Calculated properties

[DD-r2SCAN] monoclinic O2Zr, Sb(Zr) center, most stable geometry for each charge state (remark: not checked against measurements): ΔV_rel (q = -1, E_F = E_V) = 11.3 Å^3, relaxation volume (charge state -1, electron reservoir at the CBM) = 11.0 Å^3, rate of change of the formation energy with equibiaxial tensile strain in (001), charge -1, Fermi level at the top of the valence band = -163 meV/%, strain sensitivity of the charged-state formation energy at the VBM, q = -1, uniaxial tensile stress along [100], signed per unit tensile strain = -103 meV/%
[r2SCAN (VASP)] CSi (P6_3mc), Sn_Si at a triple Shockley stacking fault (3SSF) of type (5,3) on (0001), 4H, Zhdanov sequence towards the Si face, q = 0: relaxation volume at a bulk-like site far from the fault plane = 9.7 Å^3
[HSE] o-HfO2 (Pca2_1), V(O)-F(O), most stable geometry for each charge state (remark: not checked against measurements): ΔV_rel (q = +1, E_F = E_V) = -1.4 Å^3, relaxation volume (charge state +1, electron reservoir at the CBM) = 0.0 Å^3, rate of change of the formation energy with equibiaxial tensile strain in (001), charge +1, Fermi level at the top of the valence band = 9 meV/%, strain sensitivity of the charged-state formation energy at the VBM, q = +1, uniaxial tensile stress along [100], signed per unit tensile strain = -13 meV/%
[r²SCAN] Ni5Al3 (Cmmm), interstitial Al, Al-Ni dumbbell on Ni's site, oriented about ⟨100⟩, with the a axis shorter than b: relaxation volume V_rel calculated with a supercell of 128 lattice sites = 23.3 Å^3
[r²SCAN] titanium nitride (TiN) (Fm-3m), iodine trapped by the nitrogen vacancy, I adjacent to 6 Ti and 12 N (remark: rough, from a coarse k-mesh): relaxation volume ΔV_rel = 24.3 Å^3
[HSE] C-type O3Y2, V(Y)-N(O), most stable geometry for each charge state (remark: not checked against measurements): ΔV_rel (q = +1, E_F = E_V) = 0.4 Å^3, relaxation volume (charge state +1, electron reservoir at the CBM) = 5.0 Å^3
[GGA-PBEsol] θ-CuAl2 (I4/mcm), Zn on Al's site (remark: not checked against measurements): relaxation volume ΔV_rel = -1.2 Å^3, formation energy sensitivity to equibiaxial tensile strain in the (001) plane, ∂E_form/∂ε = -8 meV/%, formation energy change per unit tensile strain under [100] uniaxial stress = -3 meV/%
[DD-r2SCAN] cubic BN, V(N)-V(B), most stable geometry for each charge state (remark: not checked against measurements): ΔV_rel (q = -2, E_F = E_V) = -0.1 Å^3, relaxation volume (charge state -2, electron reservoir at the CBM) = -1.4 Å^3, rate of change of the formation energy with equibiaxial tensile strain in (001), charge -2, Fermi level at the top of the valence band = 6 meV/%, minimum ∂E_form/∂ε over orientations, uniaxial tension along [110] with lateral relaxation, charge state -2, Fermi level at E_v = -1 meV/%, formation energy change per unit tensile strain under [110] uniaxial stress, highest value over orientations, q = -2, E_F at the valence band maximum = 6 meV/%